With harmonic transition-state theory on optB88-vdW//rev-vdW-DF2, we obtain for the reaction Ru(cymene)(chd)* → Ru(cyclo[CH2CHCHCHCHCH])(cymene)* + H* on Ru(0001) precovered with 3.8 NH per nm² (1.59 nm² cell, chd: 1,3-cyclohexadiene, cymene: p-cymene) (remark: the same calculation in rev-vdW-DF2 missed its lab check on clean surfaces' barriers; may be too fast, as any rise to the separated fragments isn't counted) a log10 of the forward rate constant in s⁻¹ (200 °C) of 2.8, a log10 of the forward rate constant in s⁻¹ (300 °C) of 4.6 and a log10 of the forward rate constant in s⁻¹ (400 °C) of 5.8.
With harmonic transition-state theory on optB88-vdW//rev-vdW-DF2, we obtain for CH₂CHCHCCH₂* → CH₂CCHCCH₂* + H* on Mo(111) (remark: the same calculation in rev-vdW-DF2 missed its lab check on barriers) a log10 of the forward rate constant in s⁻¹ (200 °C) of 8.1, a log10 of the forward rate constant in s⁻¹ (300 °C) of 9.0, a log10 of the forward rate constant in s⁻¹ (400 °C) of 9.6, a log10 of the backward rate constant in s⁻¹ (300 °C, per site at unit coverages) of 6.3 and a log10 of the reaction probability per collision from the gas (300 °C) of 0.0.